{"formula": "interstitial F in a-HfO2/a-SiO2 with 1.7 per nm² of excess O, between TiN(001) electrodes", "case": "11.1 Å from the electrode's outer plane at interface 1 (with the amorphous HfO2) and 1.1 Å from the boundary between the oxides, in the amorphous HfO2, 8.6×10¹³ per cm²", "xc": "LAK", "remark": "one site in one model; the charge is unsure", "stable charge state for EF at the electrode Fermi level [e]": -1}
{"formula": "Cl on O's site in a stack of monoclinic HfO2(010) between TiN(001) electrodes with 3.7 more O per nm²", "case": "interface #1, 10.2 Å from the electrode's outermost atomic layer, in the monoclinic phase of HfO2, CN = 3 (Hf), 9.4×10¹³/cm²", "xc": "LAK", "remark": "one site in one model", "stable charge state for EF at the electrode Fermi level [e]": 1, "electrons donated by the defect to the electrode (Bader)": 0.63, "Bader partial charge of Cl [e]": -0.71}